{"formula": "RuAl", "sg": "Pm-3m", "case": "Hf on Ru's site", "xc": "RPBE on r2SCAN geometries", "remark": "not checked against measurements", "solution energy (against bulk Hf and bulk Ru) [eV]": 0.33}